InGaZnO4 in the amorphous state, 12 O atoms (those within 4 Å of the defect) at an O vacancy (charge 0; the missing O was bonded to 3 In and 1 Ga; nearest metals In at 1.7 Å, In at 2.2 Å, Ga at 2.2 Å, In at 2.3 Å and Ga at 3.5 Å)
functional: r²SCAN
remark: not checked against measurements; a learned potential made the glass; it may ionize in a larger cell
mean initial-state O 1s core-level shift (CLS) in binding energy vs. the same atoms without the defect: 0.11 eV